DFT results

With PBEsol ΔSCF on r²SCAN geometries, we obtain for a nearest-neighbor Al$_{Si}$–v$_{O}$ pair in sinoite (Si$_{2}$N$_{2}$O) (charge -1, atom: Al with 3 N at 1.85 to 1.87 Å, part of the defect) (remark: such values missed their lab check, which had only other elements) an Al 2p binding energy minus that of aluminum substituting for silicon in charge state -1 of 0.14 eV.

Calculations on the breakup of the free negative ion SiF$_{2}$Cl⁻ into SiF$_{2}$ and Cl⁻ fragments with ωB97M-V//ωB97X-D3(BJ) (remark: not checked against measurements) yield a ΔE of dissociation at 0 K of 1.65 eV.